| Formula | Symmetry | Case | Functional | Computed E_gap [eV] |
|---|---|---|---|---|
| rhombohedral Al2BGa2Sb5 | R3m, rhombohedral | - | MS2 | 0.0 |
| ScGeIO6 | P312 | - | HSE06 | 2.7 |
| tetragonal MoRuTaTi | P4mm, tetragonal | - | MS0 | 0.0 |
| trigonal AlO3Pb | P-31m, trigonal | - | evGW0@r2SCAN | 1.1 |
| trigonal Al3In3P2Sb4 | P3m1, trigonal | pressurized to 6 GPa | HISS | 0.7 |
| tetragonal AgLaScY | P4mm, tetragonal | - | HSE06 | 0.0 |
| Mg2Pd3Ga | P-3m1 | on the lattice of Mg2Pd3Sn | optB88-vdW | 0.0 |
| rhombohedral CaO6Pb2Ru | R-3, rhombohedral | - | HSE06 | 0.0 |